DFT results

Within r²SCAN+rVV10 with spin–orbit coupling, Zn on In's site beside a vacancy of Se in free-standing monolayer InSe (remark: such values missed their lab check) is found to have a charge-state transition level (+1/0) referenced to the VBM of 0.56 eV, a charge-state transition level (+1/0) under the CBM of 1.48 eV, an ε(+1/0) − E_vac of -5.68 eV, a charge-state transition level (0/−1) referenced to the VBM of 1.03 eV, a charge-state transition level (0/−1) under the CBM of 1.02 eV and an ε(0/-1) − E_vac of -5.21 eV.